DFT results

formula; symmetry; case; method; remark; result
clean Cu(111); -; reaction Mo(MeCp)(CO)2(NO) → Mo(MeCp)(CO)(NO)* + CO* (Mo(MeCp)(CO)2(NO) = dicarbonyl(methylcyclopentadienyl)(nitrosyl)molybdenum), A = 0.88 nm², P = 10 Pa; transition-state theory on optB88-vdW//r²SCAN+rVV10; "r2SCAN+rVV10 missed its lab check on sticking probabilities; a lower path may exist; the saddle may be that of another motion; with estimated vibrations"; "Arrhenius activation energy of the reaction from the adsorbed state at 250 °C 0.38 eV; decadic logarithm of the rate coefficient in s⁻¹ for reaction out of the adsorbed state at 250 °C 9.7; log kb (base 10, backward reaction, s⁻¹) at 250 °C 4.7; log₁₀ of the forward reaction rate per surface site (s⁻¹) at 250 °C, back reaction ignored 2.7"
Li–Y pair (neutral atoms, isolated); -; lowest-energy electronic solution found; scalar-relativistic r²SCAN; -; "energy of the second-lowest electron configuration found relative to the lowest at r = 0.1 Å 0.85 eV; energy of the second-lowest electron configuration found relative to the lowest at r = 0.125 Å 0.75 eV; energy of the second-lowest electron configuration found relative to the lowest at r = 0.15 Å 0.89 eV; energy of the second-lowest electron configuration found relative to the lowest at r = 0.2 Å 0.72 eV; energy of the second-lowest electron configuration found relative to the lowest at r = 0.25 Å 0.80 eV; energy of the second-lowest electron configuration found relative to the lowest at r = 0.3 Å 0.90 eV"
clean Ru(0001); -; "reaction Ru(dmbd)(CO)3 → Ru(dmbd)(CO)2* + CO* (Ru(dmbd)(CO)3 = tricarbonyl(2,3-dimethylbutadiene)ruthenium) at a full inhibitor layer of trimethoxy(propyl)silane (bound by Si(nPr)(OMe)3 → SiC6H15O3* + ½ H2; 1.9 per nm²), less one molecule per cell,, A = 1.57 nm², P = 10 Pa"; transition-state theory on r²SCAN+rVV10; "not checked against measurements; from a constrained structure, not a true saddle; with estimated vibrations"; "log kb (base 10, backward reaction, s⁻¹) at 250 °C 10.9; decadic logarithm of the reaction probability per incident molecule at 250 °C 0.0"
K–Te pair (neutral atoms, isolated); -; lowest state found, E(AB) − E(A) − E(B); scalar-relativistic LDA; not checked against measurements; "potential energy of interaction with the atoms 1.2 Å apart 81.23 eV; potential energy of interaction with the atoms 1.3 Å apart 54.94 eV; potential energy of interaction with the atoms 1.4 Å apart 37.09 eV; potential energy of interaction with the atoms 1.5 Å apart 25.14 eV; potential energy of interaction with the atoms 1.6 Å apart 17.12 eV; potential energy of interaction with the atoms 1.8 Å apart 7.659 eV"
polar orthorhombic (Pca21) HfO2 with Sc on 12.5% of the cation sites and compensating vacancies on 3.12% of the O sites; -; (111) film at -2% biaxial strain, one quasi-random Hf28Sc4O62 cell; r²SCAN+rVV10; -; "Sc effective coordination number 6.1; mean interatomic distance from Sc to its bonded neighbors 2.115 Å; Hf effective coordination number 6.6; mean interatomic distance from Hf to its bonded neighbors 2.114 Å; O effective coordination number 3.4; mean interatomic distance from O to its bonded neighbors 2.114 Å"
reaction RuOBr2(g) + e⁻ → RuOBr⁺(g) + Br(g) + 2e⁻; -; -; r²SCAN-D4//ωB97X-D3(BJ); "not checked against measurements; a ground state's spin is unsure"; thermodynamic energy threshold E_thr at 0 K 12.37 eV
3C-SiC; F-43m; Be_C, defect conc. 1E20/cm³, zero charge, 2 unpaired e⁻; HSE06 (partly with r²SCAN force constants) + T-matrix and Boltzmann transport; "the same calculation in r2SCAN missed its lab check; leaves out scattering by the defect's spin or reorientation; may not be converged in the phonon mesh; from a small supercell, whose images affect the defect strongly"; "lattice thermal conductivity κL at 200 K 234 W/mK; lattice thermal conductivity κL at 400 K 145 W/mK; lattice thermal conductivity κL at 600 K 108 W/mK"
gaseous Sc(NH2)2⁺; -; cation of: diamidoscandium; ωB97M-V//ωB97X-D3(BJ); -; ground-state multiplicity 1
(10-10)-plane 180° domain wall of wz-Al0.833B0.167N; -; IDB* boundary (zigzag), random-alloy model with 216 sites, one configuration only; LDA on r²SCAN+rVV10 geometries; not checked against measurements; "σDW 265 mJ/m²; mean areal energy barrier for flat-wall motion over one step 474 mJ/m²"
near-interfacial V_O defect with one N atom added, a-SiO2 on a-InGaZnO4, model #2; -; in the amorphous InGaZnO4, 2.3 Å away from interface 1; DFT-r2SCAN; "one site in one model; a metastable level in HSE06; the glass itself may hold the carrier; includes a wider rearrangement of the stack; the same calculation in HSE06 missed its lab check"; defect level (+1/0) above EV of a-InGaZnO4 1.27 eV
amorphous In2O3; -; "In atom (neighbours O at 2.12, 2.14, 2.18, 2.21, 2.22 and 2.29 Å; nearest metal In at 3.00 Å; 4.63 Å from the defect) at an O vacancy holding one H (charge 0; as H on metal; the missing O was bonded to 3 In; nearest metals In at 1.6 Å, In at 2.1 Å, In at 2.4 Å, In at 3.1 Å and In at 3.8 Å)"; DFT-r2SCAN; "not checked against measurements; a learned potential made the glass; this method's Ga and In couplings were 30 to 70% too small in two measured radicals; the isotropic part lacks core polarization; this form is never the stable one in HSE06"; "¹¹⁵In isotropic hyperfine coupling constant 93.0 MHz; smallest-magnitude principal value of the ¹¹⁵In hyperfine tensor 89.0 MHz; ¹¹⁵In hyperfine interaction along the principal axis of second-strongest coupling 89.0 MHz; strongest principal hyperfine coupling to the indium-115 nucleus 102 MHz"
low-k organosilicate glass (SiCOH) with a 1:1 CH3:Si ratio (Si22C22O33H66 supercell); -; one H2O molecule, TS at the bottleneck of a single cell, center 1.65 Å from the nearest atom of the guest-free glass, closest contact d(H···H) = 2.07 Å; r²SCAN+rVV10; "the glass is a bond-switching model; a lower path may be missing"; "7th highest harmonic normal-mode frequency of the gas species with the glass network fixed 150 1/cm; 8th highest harmonic normal-mode frequency of the gas species with the glass network fixed 120 1/cm"
V_O+2H complex in a-InGaO (In:Ga = 1:2); -; n-type limit (EF at the CBM), references ½O2 and ½H2; HISS; "a learned potential made the glass; not checked against measurements"; "standard deviation of the defect formation energy across sites (q = +2) 0.39 eV; standard deviation of the defect formation energy across sites (q = 0) 0.42 eV"
reaction Mo(CH2CHCH2)Cp(CO)2* + O* → Mo(CH2CHCH)Cp(CO)2* + OH* on Mo(110); -; -; RPBE//rev-vdW-DF2; this method puts whole depositions too far uphill; ΔE_rxn (species adsorbed separately) -0.07 eV
Al5Mo; R-3c; Mo vacancy; DFT-r2SCAN; -; "point-defect relaxation volume from a 192-site supercell calculation 1.3 Å³; separation between the vacancy center and the closest aluminum atom 2.65 Å"
amorphous mixed oxide of indium, gallium and zinc in the atomic proportions 1:1:4; -; "O atom (neighbours Ga at 1.87 Å (which has 4 O), Zn at 1.89 Å (4 O), Zn at 1.96 Å (3 O); 2.84 Å from the defect) at an O vacancy (charge +1; the missing O was bonded to 1 In and 2 Zn; nearest metals Zn at 1.8 Å, In at 1.9 Å, Zn at 1.9 Å, Zn at 2.9 Å and In at 3.0 Å)"; LAK on r²SCAN geometries; "not checked against measurements; a learned potential made the glass; this form is never the stable one in HSE06"; "¹⁷O isotropic hyperfine coupling constant -29.0 MHz; ¹⁷O hyperfine coupling Axx (smallest-magnitude principal value) -17.8 MHz; ¹⁷O HFC tensor principal value of intermediate magnitude -17.9 MHz; largest-magnitude principal value of the ¹⁷O hyperfine tensor -51.4 MHz"